Computed values

Calculations on the gas-phase dissociation Et2S2 → CH3CH2SS + C2H5 (parent molecule: diethyl disulfide) with CCSD(T)//ωB97X-D3(BJ) (remark: not checked against measurements) yield a bond strength (BDE, 0 K) of 2.48 eV.
Calculations on the reaction NH2NH* → NH2N* + H* on Rh(111) with optB88-vdW//rev-vdW-DF2 (remark: not checked against measurements) yield a ΔE_rxn (species adsorbed separately) of -0.01 eV.
With HSE06//r2SCAN+rVV10, we obtain for the removal of one surface atom as H2O(g) on hydroxylated rutile SnO2(110), with 4.7 terminal OH and 4.7 bridging OH per nm², after adsorbing 0.8 HF per nm² (1.29 nm² cell) (remark: not checked against measurements; an upper bound; sensitive to the slab's thickness) a removal energy of the most easily removed site found, with surface species providing any ligands of 0.54 eV.
With ωB97M-V/SMD//B3LYP-D4, we obtain for the Si–N bond-breaking reaction of Si(NHSiH3)2F-NHSiH3 (a cluster representing silicon nitride) with HF and HCl in water (3 further explicit waters, etchant at 1 mol/L, its parts already together, an alternative to the lowest path found, associative path) (remark: this method missed its lab check; ωB97M-V's Si-N barriers are far below those from measured etch rates) a Gibbs energy of activation at 25 °C taken as the largest increase from the reactants or any preceding minimum of 46.4 kJ/mol.
With harmonic transition-state theory on RPBE//rev-vdW-DF2, we obtain for NH3* + O* → NH2* + OH* on the Mo/N-terminated β-Mo2N(001) surface (remark: the program warned about an electronic state; a lower minimum lies just before the saddle) a log10 of the forward rate constant in site⁻¹ s⁻¹ at 200 °C and unit coverages of 10.4, a log10 of the forward rate constant in site⁻¹ s⁻¹ at 300 °C and unit coverages of 10.7 and a log10 of the forward rate constant in site⁻¹ s⁻¹ at 400 °C and unit coverages of 10.8.
Calculations on Ba-doped polar orthorhombic HfO2 (Pca2₁) with Ba on 3.12% of cation sites and charge-compensating vacancies on 1.56% of O sites (clamped to the polar phase's (001) plane at 0% biaxial strain, in its own lowest orientation, one quasi-random Hf31BaO63 cell) with r2SCAN+rVV10 (remark: not checked against measurements) yield a relative energy (polar Pca2_1 film = 0) of 0.0 meV per formula unit.
With harmonic transition-state theory on RPBE//rev-vdW-DF2, we obtain for the reaction MoO2Cl2* + B* → MoO2Cl* + BCl* on Mo(110) precovered with 23.2 B per nm² (1.12 nm² cell) (remark: the barrier may be far too high, as the path may not begin at the reactant's lowest pose; may be too fast, as any rise to the separated fragments isn't counted) a log10 of the forward rate constant in site⁻¹ s⁻¹ at 200 °C and unit coverages of -5.8, a log10 of the forward rate constant in site⁻¹ s⁻¹ at 300 °C and unit coverages of -2.3 and a log10 of the forward rate constant in site⁻¹ s⁻¹ at 400 °C and unit coverages of 0.1.
Calculations on an intermediate of the gas-phase reaction MoO2Br2 + SiH3OSiOSiH3 → MoO2(SiBr(OSiH3)2)Br (singlet, with both the old and the new bonds; second reactant: a molecular model of a twofold Si, which is a silylene; surface modeled: silica) with ωB97M-V//ωB97X-D3(BJ) (remark: not checked against measurements) yield a ΔH(298 K) relative to separated reactants of -106.8 kJ/mol.
Calculations on TiNiGe (Pnma, orthorhombic) (r2SCAN structure, axes b < a < c) with PBEsol + Boltzmann transport with a constant mean free path (remark: not checked against measurements) yield a transverse ordinary magnetoresistance Δρ/ρ_0 (three-axis mean, B × mean free path = 100 T·nm) of 3.2 %, a transverse ordinary magnetoresistance Δρ/ρ_0 (three-axis mean, B × mean free path = 1000 T·nm) of 110 %, a longitudinal orbital MR ratio [ρ(B) − ρ(0)]/ρ(0) at Bℓ = 100 T nm, three-axis mean of 0.81 % and a longitudinal orbital MR ratio [ρ(B) − ρ(0)]/ρ(0) at Bℓ = 1000 T nm, three-axis mean of 13 %.
Calculations on the +2 charge state of a peroxide created by self-trapping of holes in a-In-Ga-O (In-to-Ga ratio of 3 to 1) (on atoms within a few Å of an O site at the top of the valence band, originally bonded to Ga at 1.90 Å, In at 2.13 Å, In at 2.18 Å) with r²SCAN (remark: a learned potential made the glass; not checked against measurements, and a related check on crystals missed; a single hole may be bound too weakly; one site in one model; includes a lasting rearrangement of the glass) yield an effective correlation energy U of -0.31 eV.
Calculations on the reaction CCN* → C2* + N* on Si-terminated C54-TiSi2(111) with harmonic transition-state theory on rev-vdW-DF2 (remark: this method missed its lab check on barriers; the surface itself rearranges; a much lower path may exist) yield a log10 of the rate constant of the forward reaction in s⁻¹ at 200 °C of -0.3, a log10 of the rate constant of the forward reaction in s⁻¹ at 300 °C of 2.1, a log10 of the rate constant of the forward reaction in s⁻¹ at 400 °C of 3.8 and a log10 of the reverse rate constant in s⁻¹ at 300 °C, per site at unit coverages of -0.9.
With rev-vdW-DF2, we obtain for the loss of one Cl atom from adsorbed SiHCl3 to the Ni/Si-terminated NiSi(111) surface, leaving SiHCl2* and Cl* (remark: this method missed its lab check; a lower path, on which other bonds change too, may exist) an E_a from the adsorbed reactant of 0.67 eV and a transition-state level on the energy profile, with the gas-phase reactant as zero of 0.27 eV.
Calculations on the reaction Si-O + NH3 → Si-NH2 + H-O of one molecule with one Si-O bond in organosilicate glass (SiCOH) with 25% of its bridges as Si-CH2-Si (Si32C16O48H32 model) (at one 1.62 Å bond picked for a low product, with the attacked Si bonded to 4 O, and the leaving O to 2 Si at an angle of 131° to the bond) with rev-vdW-DF2 on r2SCAN+rVV10 geometries (remark: barely checked against measurements; the glass is a bond-switching model; probably about 0.2 eV too low, to judge by coupled cluster on molecules) yield an energy of the transition state with respect to the separated reactants (free molecule and glass) of 2.38 eV and an activation energy relative to the molecule's lowest-energy state next to the bond of 2.84 eV.
Calculations on diffusion of the Al vacancy along the coincidence interface of RuAl(110) with Si-terminated 3C-SiC(111) (matched at 13:20 surface cells, rotated by 16.1°, SiC strained by 0.8% and -1.3%) with r²SCAN (remark: this method missed its lab check; an idealized interface) yield a barrier height for diffusive migration along [001] of 2.79 eV and a barrier height for diffusive migration along [1-10] of 2.79 eV.
Calculations on tetragonal (P42/nmc) ZrO2 co-doped with Gd on 6.25% and Ce on 3.12% of the cation sites, with compensating vacancies on 1.56% of the O sites (stress-free, one quasi-random Zr29Gd2CeO63 cell) with PBEsol (remark: the same calculation in r2SCAN+rVV10 missed its lab check) yield a mean static relative permittivity at constant strain of 43.1, an ε_min^S (static, smallest principal value) of 24.7, an intermediate principal static dielectric constant (strain-clamped) of 48.2 and a largest principal static dielectric constant at fixed strain of 56.4.
With r2SCAN-D4/SMD//B3LYP-D4 with no outer waters and a literature proton hydration energy, we obtain for the aqueous half-reaction [Ni(OH)2(H2O)4]⁺ + e⁻ ⇌ [Ni(OH)2(H2O)4] (remark: the same calculation in ωB97M-V/SMD missed its lab check; the method's mean absolute error on like measurements is 0.26 V) a standard reduction potential vs. SHE of 0.75 V.
Calculations on a surface Hf atom (bonded to 6 O, and to O of the adsorbate; 1.6 Å below the adsorbate-free surface's top heavy atom; one of 2 alike) beside the adsorbed product of the step O-H* + Ti(OiPr)4 → O-Ti(OiPr)3* + iPrOH on hydroxylated monoclinic HfO2(-111), with 2.3 terminal OH and 2.3 bridging OH per nm² (coverage 0.76 per nm²) with r2SCAN ΔSCF on r2SCAN+rVV10 geometries (remark: its lab check passed, but had no case like this; its calibration, in a metal, may not carry over; the product may have lower forms; less sure for a transition metal in a compound) yield a Hf 4f7/2 core-electron binding energy (CEBE) from the adsorbate-free substrate's vacuum level on a scale anchored to one measured line of 21.44 eV.
Calculations on germanium (space group Fd-3m) with a substitutional phosphorus concentration of 1.4×10²¹ atoms/cm³ (3.12 at.%) (periodic array of neutral dopants, at the undoped r2SCAN lattice, no spin-orbit coupling, conduction band edge taken at L) with LAK on r2SCAN geometries (remark: not checked against measurements) yield a zone-folding-corrected Fermi velocity ratio v_F(doped)/v_F(undoped band) of 0.98, a Bloch character of the unfolded band at the Fermi energy of 87 %, a P contribution to the band at the Fermi level of 8.2 % and a replaced-atom character of the undoped band at the Fermi surface of 3.1 %.
Calculations on a cluster of 4 Ag atoms on the bare TiC(100) surface (unreacted with the surface) with PBEsol (remark: the same calculation in r2SCAN+rVV10 missed its lab check) yield an energy of the heaped or upright form less the flat-lying form of -0.05 eV.
Calculations on Sb_In in indium arsenide (InAs) with r2SCAN+rVV10 yield a Q_Bader(Sb), q = +2 of 0.61 e.
With RPBE on rescaled r2SCAN geometries, we obtain for H_i in Ti2AlN (P63/mmc, hexagonal) (under 1 bar of H2, if no compound forms) (remark: not checked against measurements) a common logarithm of the equilibrium H-to-host atom ratio in solid solution at 100 °C of -7.0, a common logarithm of the equilibrium H-to-host atom ratio in solid solution at 400 °C of -5.4 and a common logarithm of the equilibrium H-to-host atom ratio in solid solution at 800 °C of -4.7.
Calculations on a C atom (in C6H15HfN2; bonded to 3 H and C; 4.1 Å above the adsorbate-free surface's top heavy atom) of the adsorbed product of the step O-Hf(NEtMe)3* → O-Hf(NEtMe)(NMeCHMe)* + HNEtMe (earlier: Hf(NEtMe)4 binds at O-H and loses NEtMe as HNEtMe) on hydroxylated α-cristobalite SiO2(101) (single silanols, 4.9 OH/nm²) (coverage 0.61 per nm²) with HSE06 ΔSCF on r2SCAN+rVV10 geometries (remark: not checked against measurements; the product may have lower forms) yield a C 1s binding energy shift relative to C bonded to 3 H and one C in gas-phase Hf(NEtMe)4 of -0.16 eV.
With PBEsol, we obtain for (110) cleavage with Cu replacing Fe atoms at the fracture plane in iron (Fe) (Im-3m, cubic) (4.55 Cu per nm² or 1 per 4 primitive cells of the plane, neutral cell, cut between atomic planes 1.97 Å apart) a rigid decohesion energy at an opening of 2.2 Å of 4.923 J m-2 and an ideal work of separation (rigid, fully separated) of 5.396 J m-2.
Calculations on the etch step (*Si)Ge(OH)3 + H2O(g) → *SiH + Ge(OH)4(g) (H2O breaking the last Ge-Si back bond; once the site has reacted with 2 H2O) on Si0.5Ge0.5(100)-(2×1), with one H on each dimer atom (at the Ge that starts bonded to O at 1.78, O at 1.79, O at 1.80 and Si at 2.39 Å, whose 2.39 Å bond breaks, 1.22 nm² cell) with r2SCAN+rVV10 (remark: its k-points omit Γ, so the gap may be too wide; one random arrangement of the alloy) yield a slab valence band maximum (VBM) including surface states, relative to vacuum, before reaction of -5.00 eV and a vacuum-aligned LUMO level of the starting slab of -3.21 eV.